DFT results

Calculations on an O atom (bonded to 1 Ga at 1.79 Å and 2 Zn at 1.93 to 1.94 Å; 2.5 Å from the defect's centre; 0.5 Å into the amorphous InGa3Zn2O8 from the interface) at an O vacancy with added 2 F (charge 0; 2.4 Å into the amorphous InGa3Zn2O8 from the interface) in a stack of amorphous HfO2 on amorphous InGa3Zn2O8 with PBEsol ΔSCF on HSE06 geometries (remark: atoms' shifts narrowly missed their lab check; one small model of the interface) yield a core-level O 1s binding-energy shift (relative to the same atom without the defect) of 0.38 eV, an initial-state part of the O 1s shift (relative to the same atom without the defect) of 0.26 eV and a final-state (screening) part of the O 1s shift (relative to the same atom without the defect) of 0.12 eV.

With B2GP-PLYP-D3(BJ)//ωB97X-D3(BJ), we obtain for the gas-phase dissociative ionization e⁻ + Ge(hmds)(OH) → Ge(hmds)⁺ + OH + 2 e⁻ (hmds: bis(trimethylsilyl)amido) (remark: not checked against measurements) a thermochemical threshold energy at 0 K of 10.00 eV.